Calculated properties

We ran r2SCAN on I6K2SnSr in R3 and found that its density is 3.64 g cm⁻³, its ΔE vs. competing phases is 15 meV atom⁻¹ and its cohesive energy of the solid is 2.85 eV atom⁻¹.

We ran r2SCAN on B2Re5Ru in Cm and found that its V/N is 12 Å³ per atom.

When hexagonal barium fluoride is calculated with r2SCAN, the E_f is -4.1 eV atom⁻¹. As measured, BaF2 (Fm-3m) has a formation enthalpy of -1207.1 kJ/mol (298 K).

When LiTi2Cl6 in P-1 is calculated with r²SCAN+U+rVV10, the E_f is -1.9 eV atom⁻¹.

When Zr2Ni3As2Te in I-4m2 is calculated with r2SCAN, the E_f is -0.8 eV atom⁻¹.

We ran a learned potential, on a structure that the potential relaxed and DFT didn't on B2NaO6V in R-3 and found that its volume after relaxation with a machine-learning interatomic potential instead of DFT is 9.88 Å³ per atom, its E_f (MLIP energy and geometry, not DFT-relaxed) is -2.410 eV atom⁻¹ and its MLIP energy above competing phases (MLIP-relaxed structure, no DFT relaxation) is 155 meV atom⁻¹.

We ran r2SCAN on Al2MgSe4 in P3m1 and found that its V/N is 23 Å³ per atom.

When Zn3FeSe3S in Pmm2 is calculated with HSE06, the E_f is -0.8 eV atom⁻¹.